First-principles data

- Sr₃Sc₂O₇ (I4/mmm, no. 139), in the Ba₃Sc₂O₇ lattice: r2SCAN+rVV10 theoretical bandgap 0.00 eV
- Sc₃RuPt₂ (P4/mmm, no. 123): r2SCAN+D3(BJ)+SOC mean density of states in a window of roughly ±0.4 eV centred on E_F 0.359 states/eV per atom